Simulation summary

| Compound | Symmetry | Case | Functional | Isotropic surface stress f (tensile positive) [N/m] |
|---|---|---|---|---|
| V-Cr-Ir compound V8Cr2Ir | C2/m | (51-1) slab, outermost layer V8Cr2Ir, subsurface V8Cr2Ir | r2SCAN | 3.2 |
| YAuSn | P63mc | (10-10) surface, ending in AuSn over 2 Y | r2SCAN | 1.2 |
| La3P2Te | P-3m1 | (10-10) surface, ending in half a plane of LaTe over LaP | r²SCAN+rVV10 | 0.2 |
| tin sulfide Sn5S6 | C2/m | (10-1) slab, outermost layer Sn5S6, subsurface Sn5S6 | r²SCAN+rVV10 | 0.0 |
| Y-Au compound Y3Au | Pnma | (010) slab, outermost layer Y, subsurface YAu | r2SCAN | 0.2 |
| Pr-Cu-Pb compound PrCuPb | P6_3/mmc | (0001) slab, outermost layer half a layer of Pr, subsurface CuPb | r2SCAN | 0.0 |
| (0001) molybdenum triboride surface | R-3m | outermost layer half a layer of Mo, subsurface 3 B | r2SCAN | 1.4 |
| Ta-W compound TaW3 | Cmcm | (001) slab, outermost layer TaW3, subsurface TaW3 | r2SCAN | 4.4 |